Task: estimate the PBEsol result for orthorhombic perovskite YLaO3.
Answer: average volume per atom 14.9 Å^3/atom

Q: What does r2SCAN give for Hf3Nb2C3N2 [I4/mmm]?
A: The average volume per atom is 11.7 Å^3/atom.

Task: estimate the PBEsol result for Cr3V [Cmcm, orthorhombic].
Answer: average volume per atom 11.5 Å^3/atom

Q: What does r2SCAN give for AgCuNiSn [Ama2]?
A: The average volume per atom is 15.1 Å^3/atom.

Task: estimate the HSE06 result for Nb3Mo3Si2 [R32].
Answer: average volume per atom 15.3 Å^3/atom

Task: estimate the PBEsol result for AuAgCaGeS2Se2 [C2, monoclinic].
Answer: average volume per atom 23.6 Å^3/atom

Q: What does vdW-DF3-opt2 give for Sc4Sb2PS [Cmmm]?
A: The average volume per atom is 21.7 Å^3/atom.

Q: What does PET-MAD-S 1.6 (machine-learned potential) give for AlRu3Sc2 [Cmmm, orthorhombic]?
A: The average volume per atom is 15.4 Å^3/atom.

Q: What does HSE06 give for AuSr2AsO6 [C2/m, monoclinic]?
A: The average volume per atom is 13.2 Å^3/atom.

Q: What does r2SCAN give for Sn2Al2AgLiSe8 [Imm2, orthorhombic]?
A: The average volume per atom is 23.6 Å^3/atom.

Q: What does SevenNet-l3i5 (machine-learned potential) give for CoCu6Al [R-3m]?
A: The average volume per atom is 12.1 Å^3/atom.

Task: estimate the r2SCAN result for Y2Pt6Si [R-3m].
Answer: average volume per atom 17.6 Å^3/atom